Computed values

Task: estimate the harmonic transition-state theory on rev-vdW-DF2 result for H2* → 2 H* on F-precovered Rh(111) (11.9 F/nm²) (lateral cell area: 1.01 nm²) (remark: this method missed its lab check on clean surfaces' barriers; the saddle has no imaginary mode on a rigid slab; the saddle is mainly another motion than the bond's breaking).
Answer: 200 °C forward rate constant, log10(k/s⁻¹) 5.8, 300 °C forward rate constant, log10(k/s⁻¹) 7.0, 400 °C forward rate constant, log10(k/s⁻¹) 7.8, log10 kb (s⁻¹ per site, unit coverages) at 300 °C 12.9 and log10 γ (reaction probability per gas-phase collision with the surface, no blocking by the layer, 300 °C) -5.4

Q: What does ωB97M-V//ωB97X-D3(BJ) give for the gas-phase oxidative addition CuCp + CH3CH2I → Cu(C2H5)CpI?
A: The κ_Eck at 100 °C for the highest-lying TS is 1, the κ_Eck at 200 °C for the highest-lying TS is 1, the κ_Eck at 300 °C for the highest-lying TS is 1 and the κ_Eck at 400 °C for the highest-lying TS is 1.

Task: estimate the rev-vdW-DF2 result for Sn in place of one Ti atom 1.3 Å below the Si-terminated C49-TiSi2(021) surface (axes a < c < b, Sn relaxes off the site) (remark: the real surface would probably be partly covered by its own adatoms).
Answer: signed vertical distance of Sn above the clean slab's top atoms 0.90 Å, deviation of the tin atom from the regular lattice position 2.20 Å, nearest Sn–Si separation 2.70 Å, AIM atomic charge q_Sn 0.38 e and largest shift in a host atom's position 0.25 Å

Q: What does HSE06 ΔSCF on r2SCAN+rVV10 geometries give for an F atom (in F4Mo; bonded to Mo; F-Mo 1.91 Å) of reacted MoF6 (split into F4MoO (with O from the slab, on O and Ti) and 2 × F (on Ti)) on bare r-TiO2(110) (rutile phase) (at a coverage of 0.87/nm²) (remark: not checked against measurements; other products may be lower)?
A: The F 1s XPS chemical shift referenced to the F atom bonded to Mo in the free MoF6 molecule is -4.27 eV.

Q: What does GGA-PBEsol give for Fe migration by the interstitial mechanism in rhombohedral LaAlO3 (space group R-3c) (path: the lowest for long-range travel along one line, charge +3) (remark: rough, as the host's stress is far from linear; a rival form or path lies close; the supercell may bias an open shell's anisotropy; not checked against measurements)?
A: The dE_m/dε for in-plane biaxial strain, (001) plane (ε > 0 in tension) is -190 meV/%, the min. dE_m/dε over orientations (uniaxial stress ∥ [100], tensile ε > 0) is -287 meV/% and the highest change in migration barrier per unit tensile strain over all orientations, uniaxial stress along [100] is 179 meV/%.

Task: estimate the r²SCAN result for a Zn atom (bonded to 4 O; to 5 O without the defect; 3.74 Å from the defect) at interstitial H (charge -1; as a hydroxyl; nearest metals In at 2.6 Å, Ga at 2.8 Å, In at 2.9 Å, Ga at 3.0 Å and In at 3.1 Å) in amorphous In-Ga-Zn oxide (In:Ga:Zn = 2:3:1) (remark: such values missed their lab check; a learned potential made the glass; metals trap two of the electrons, and in HSE06 such forms are almost never as stable as charge +1; includes a lasting rearrangement of the glass).
Answer: ⁶⁷Zn quadrupolar coupling constant C_Q 35.9 MHz and ηQ 0.30

Q: What does r2SCAN+rVV10 give for the reaction Ga-N-H* + TiCl4 → Ga-N-TiCl3* + HCl (next cycle's ligand exchange; following N-H* + GaMe3 → N-GaMe2* + CH4 and then N-GaMe2* + NH3 → N-GaMe(NH2)* + CH4 and then N-GaMe(NH2)* + NH3 → N-Ga(NH2)2* + CH4; the grafted Ga is bonded to one N and one NH2 of the surface) on β-Si3N4(0001) functionalized with 6.0 NH2 and 6.0 NH per square nanometer (lateral cell size 1.50 nm²)?
A: The Δμ⊥ per cell after the step vs. the surface before it (positive outward, any gas product removed) is -1.02 e Å.

Task: estimate the HSE result for O at an interstitial site near the interface between (11-20)-oriented 4H-SiC and its SiO2 overlayer (1.7 Å into the amorphous SiO2 from interface 1, bonded to 1 O + 1 Si at charge 0, bonded to 2 Si at charge -2, Fermi level at the VBM of 4H-SiC, against O2 molecules) (remark: one site in one model; its rebonding leaves an atom further out short of a bond; its depth differs with its charge; not checked against measurements).
Answer: formation energy of the -1 charge state 1.42 eV and formation energy of the -2 charge state 3.25 eV

Task: estimate the DD-r2SCAN result for a substitutional Ta impurity at the Hf site (Ta_{Hf}) in HfZrO4 (space group Pc) (net magnetization 2 μB (q = -1), 1 μB (q = -2)) (remark: one charge is never the lowest (negative U); such values missed their lab check).
Answer: vertical electron photoionization energy of the defect in charge state -2 2.26 eV

Task: estimate the LAK on r2SCAN geometries result for a Zn atom (bonded to 4 O; 2.81 Å from the defect) at interstitial H (charge -1; as H on metal; nearest metals Zn at 1.6 Å, In at 2.0 Å, Zn at 2.7 Å, Zn at 2.8 Å and Zn at 3.1 Å) in amorphous phase of In-Ga-Zn-O with 4:2:3 cation stoichiometry (remark: such values missed their lab check; a learned potential made the glass; usually not the lowest form at this charge; includes a lasting rearrangement of the glass).
Answer: ⁶⁷Zn quadrupolar coupling constant C_Q 34.1 MHz

Q: What does GGA-PBEsol give for vacancy-compensated Er-doped Pca2₁ ZrO2, Er on 6.25% of cation sites and vacancies on 1.56% of O sites ((111) thin film, in-plane biaxial strain -2%, one Zr30Er2O63 quasirandom supercell, homogeneous ferroelectric switching along the Pbcm path in which O²⁻ penetrates the cation planes) (remark: the same calculation in r2SCAN+rVV10 missed its lab check; real films switch at far lower fields)?
A: The intrinsic Ec from the steepest slope of the path (forward) is 14.7 MV/cm and the intrinsic Ec from the steepest slope of the path (backward) is 13.4 MV/cm.

Q: What does HSE06 on r2SCAN geometries give for an O atom (bonded to 2 In and 2 Zn; 3.42 Å from the defect) at an O vacancy with one H 3.3 Å away (charge -1; as H on metal; the missing O was bonded to 2 In and 2 Zn; the metals nearest to the vacant site are In at 1.6 Å, Zn at 1.8 Å, Zn at 2.0 Å, Zn at 2.3 Å and Zn at 3.6 Å) in amorphous phase of In-Ga-Zn-O with 5:1:6 cation stoichiometry (remark: such values missed their lab check; a learned potential made the glass; it may ionize in a larger cell; metals trap two of the electrons, and in HSE06 such forms are almost never as stable as charge +1)?
A: The ¹⁷O quadrupolar coupling constant C_Q is 1.20 MHz.

Task: estimate the G0W0@ωB97X-D3(BJ)//ωB97X-D3(BJ) result for gaseous AlCl(OSiH3) (name: chloro(siloxo)aluminium) (remark: not checked against measurements).
Answer: electron binding energy of occupied level 7, numbered downward from the highest with degenerate levels taken together 14.2 eV, electron binding energy of occupied level 8, numbered downward from the highest with degenerate levels taken together 15.7 eV, electron binding energy of occupied level 9, numbered downward from the highest with degenerate levels taken together 18.8 eV, electron binding energy of occupied level 10, numbered downward from the highest with degenerate levels taken together 24.9 eV and electron binding energy of occupied level 11, numbered downward from the highest with degenerate levels taken together 30.4 eV

Task: estimate the G0W0@ωB97X-D3(BJ)//ωB97X-D3(BJ) result for gaseous SnCl3(dmae) (name: trichloro(2-dimethylaminoethoxo)tin) (remark: not checked against measurements).
Answer: electron binding energy of occupied level 8, numbered downward from the highest with degenerate levels taken together 12.9 eV, electron binding energy of occupied level 9, numbered downward from the highest with degenerate levels taken together 13.3 eV, electron binding energy of occupied level 10, numbered downward from the highest with degenerate levels taken together 13.9 eV, electron binding energy of occupied level 11, numbered downward from the highest with degenerate levels taken together 14.0 eV, electron binding energy of occupied level 12, numbered downward from the highest with degenerate levels taken together 14.4 eV and electron binding energy of occupied level 13, numbered downward from the highest with degenerate levels taken together 14.7 eV

Q: What does r2SCAN on PBEsol geometries give for random substitution of ruthenium by zirconium in Ru (space group P63/mmc) (concentration of 3.1 per 100 host sites)?
A: The approx. Ru share of PDOS(EF) is 99 % and the approx. Zr share of PDOS(EF) is 1 %.

Q: What does finite-field PBEsol give for those unreacted S-H bonds that were held in place (2 per cell) around the step S-H* + HfCl4 → S-HfCl3* + HCl on germanium (100)-(2×1) surface with one SH group and one hydrogen atom per dimer and the groups lined up on one side of the row (A_cell = 1.3 nm²) (remark: not checked against measurements; each bond is taken as a local mode)?
A: The total IR absorption intensity of these bonds' stretches in the step's initial state (E-field along the surface normal) is 0.0 km/mol.

Q: What does harmonic transition-state theory on RPBE//rev-vdW-DF2 give for the carbon-depositing step COH* → OH* + C* on the (100) face of iridium?
A: The 200 °C forward rate constant, log10(k/s⁻¹) is -1.9, the 300 °C forward rate constant, log10(k/s⁻¹) is 0.6, the 400 °C forward rate constant, log10(k/s⁻¹) is 2.4 and the log10 kb (s⁻¹ per site, unit coverages) at 300 °C is 0.8.

Q: What does ωB97M-V/SMD//B3LYP-D4 with 12 explicit outer waters and a learned potential's vibrations give for the aqueous conversion of [In(CN)(H2O)5]²⁺ (octahedral, singlet, ligand bound by 1 C) to [In(CN)(H2O)6]²⁺ (pentagonal bipyramidal, singlet, ligand bound by 1 C) (balanced by liquid water; ligand, in any protonation state: cyanide) (remark: not checked against measurements; unsure by about 10 kJ/mol)?
A: The Gibbs energy change under standard-state conditions at 25 °C is 18.0 kJ/mol.

Task: estimate the HSE result for H interstitial close to the Si(001)/Si2N2O interface (5.6 Å into Si, measured from interface 1, 2 Si bonds (q = +1), 1 Si bonds (q = -1)) (remark: one site in one model; its depth differs with its charge; this method missed its lab check).
Answer: effective U for charge state 0 -0.28 eV

Q: What does rev-vdW-DF2 give for an ordered monolayer of the carboxylic acid C12H24O3 (R-COOH → RCOO* + ½ H2, R = 11-hydroxyundecyl) on clean Co(0001) single-crystal surface (packing density 4.76 molecules/nm², 1 per supercell) (remark: this kind of calculation missed its lab check; such changes were mostly too negative)?
A: The overlayer-induced change in work function ΔW is -2.22 eV.

Q: What does RPBE//rev-vdW-DF2 give for the reaction SiCl2(CH3)2* → SiCl2CH3* + CH3* on Cu(111) (remark: not checked against measurements)?
A: The surface reaction energy ΔE, each adsorbate in its own cell is 1.09 eV.

Q: What does HSE06 ΔSCF give for an O atom (bonded to 3 Al at 1.75 to 1.94 Å; 3.4 Å from the defect's centre; 5.0 Å into the amorphous Al2O3 from the interface at the C face (000-1) of 4H-SiC) at an O vacancy (charge 0; 5.3 Å into the amorphous Al2O3 from the interface at the C face (000-1) of 4H-SiC) in a stack of Al2O3 on 4H-SiC(0001) (remark: atoms' shifts narrowly missed their lab check; one small model of the interface)?
A: The XPS binding-energy shift of O 1s from the same atom's defect-free value is -0.46 eV.

Q: What does r²SCAN give for a Ga atom (bonded to 4 O; to 5 O without the defect; 2.40 Å from the defect) at an O vacancy (charge 0; the missing O was bonded to 4 Ga; nearest metals Ga at 1.9 Å, Ga at 1.9 Å, Ga at 2.4 Å, Ga at 2.8 Å and Ga at 3.1 Å) in amorphous In-Ga oxide (In:Ga = 1:5) (remark: not checked against measurements; a learned potential made the glass; includes a lasting rearrangement of the glass; with the core hole its sign may differ)?
A: The initial-state chemical shift of the Ga 1s binding energy from its mean in the defect-free film is -0.23 eV and the initial-state Ga 1s core-level binding energy shift relative to the same atom in the defect-free structure is -0.17 eV.

Task: estimate the r2SCAN+rVV10 result for Re_3 cluster adsorbed on Ta(110) (lowest-energy structure found, unreacted with the surface) (remark: this method missed its lab check).
Answer: binding energy per atom relative to isolated adatoms (positive = bound) 0.06 eV, reaction energy for cluster(N) → cluster(N−1) + isolated adatom, all adsorbed 0.31 eV, excess energy per atom relative to the bulk metal 0.90 eV and cohesive energy per atom of the adsorbed cluster, including its bonding to the surface, vs. free atoms (positive = bound) 7.06 eV

Task: estimate the HSE06 on r2SCAN geometries result for an O atom (neighbours Ga at 1.80 Å (which has 3 O), Ga at 1.93 Å (4 O), Ga at 1.99 Å (5 O); 2.01 Å from the defect) at an O vacancy holding one H (charge +1; as H on metal; the missing O was bonded to 3 Ga and 1 Zn; nearest metals Ga at 1.7 Å, Ga at 2.1 Å, Ga at 2.3 Å, Zn at 2.8 Å and Ga at 3.5 Å) in non-crystalline Ga-Zn oxide of metal composition Ga:Zn = 5:1 (remark: such values missed their lab check; a learned potential made the glass).
Answer: ¹⁷O quadrupolar coupling constant C_Q 5.55 MHz and ηQ 0.42

Task: estimate the PBEsol on r2SCAN geometries result for Cd migration by the vacancy mechanism in Ti5Si3 (space group P63/mcm) (on Ti's site, paired with a vacancy of Ti) (remark: the same calculation in r2SCAN missed its lab check; an upper bound).
Answer: activation energy for diffusion with a frozen-in vacancy concentration 2.48 eV

Q: What does r2SCAN+rVV10 give for the reaction Zr-O + NH3 → Zr-NH2 + H-O of one molecule with one Zr-O bond in non-crystalline ZrSiO4 (lowest value found among bonds of this type) (remark: barely checked against measurements; a learned potential made the glass; probably about 0.2 eV too low, to judge by coupled cluster on molecules; the search is unsure in glasses with a metal; the attacked bond doesn't fully break)?
A: The transition-state energy relative to the gas-phase molecule and pristine glass is 0.02 eV.

Q: What does r2SCAN + T-matrix give for a substitutional Fe impurity at the Si site (Fe_{Si}) in 4H-SiC (polytype 4H, h site of the Si sublattice, defect charge +1, spin moment 1 μB) (remark: not checked against measurements; the defect's scattering is probably a little low; a charged defect's resonance can depend on the cell's size; leaves out scattering by the defect's spin or reorientation)?
A: The ν_res, lowest resonant scattering frequency of phonons, sharp or broad, from phase shifts is 6.5 THz.

Q: What does r²SCAN give for an O atom (bonded to 4 In; 2.10 Å from the defect) at an O vacancy (charge +2; the missing O was bonded to 4 In; nearest metals In at 2.3 Å, In at 2.7 Å, In at 2.7 Å, In at 2.8 Å and In at 3.4 Å) in amorphous In-Zn oxide (In:Zn = 5:1) (remark: such values missed their lab check; a learned potential made the glass)?
A: The ¹⁷O quadrupolar coupling constant C_Q is 2.54 MHz and the ηQ is 0.50.

Q: What does r²SCAN give for an O atom (bonded to 1 In and 2 Ga; 2.43 Å from the defect) at an O vacancy with one H 2.3 Å away (charge -1; as H on metal; the missing O was bonded to 2 In and 2 Ga; the metals nearest to the vacant site are In at 1.8 Å, Ga at 2.2 Å, In at 2.4 Å, Ga at 2.4 Å and In at 2.8 Å) in amorphous phase of In-Ga-Zn-O with 3:2:1 cation stoichiometry (remark: not checked against measurements; a learned potential made the glass; metals trap two of the electrons, and in HSE06 such forms are almost never as stable as charge +1; without the cell's charged background, about 0.2 eV higher per unit of positive charge; with the core hole its sign may differ)?
A: The initial-state chemical shift of the O 1s binding energy from its mean in the defect-free film is 0.01 eV and the initial-state O 1s core-level binding energy shift relative to the same atom in the defect-free structure is 0.14 eV.

Task: estimate the GGA-PBEsol result for the band of the antisymmetric Si-N stretch of N bonded to two C and Si (mixed with the symmetric N-C stretch of CH3 bonded to N; one mode per cell) at the reacting site after the step O-SiMe3* + SiH(NMe2)3 → O-SiH(NMe2)2* + SiMe3(NMe2) (earlier: SiMe3(NMe2) binds at O-H and loses NMe2 as HNMe2) on α-cristobalite SiO2(101) with 4.9 single silanols per nm² (1.6 nm² cell) (remark: the product may have lower forms).
Answer: average bond length for the stretching mode 1.731 Å

Q: What does HSE give for interstitial O near the interface of amorphous HfO2 on amorphous InGaZn4O7 (0.5 Å into the amorphous InGaZn4O7 from interface 1, bonded to 2 O at charge +2, bonded to 2 Hf + 1 Zn at charge -2) (remark: one site in one model; the defect moves or rebonds away from this site)?
A: The net spin magnetic moment in charge state 0 is 0.00 Bohr magnetons, the shortest bond length of the O atom, to Zn, charge state 0 is 1.971 Å and the net atomic charge on the O atom from IAO population analysis, charge state 0 is -0.90 e.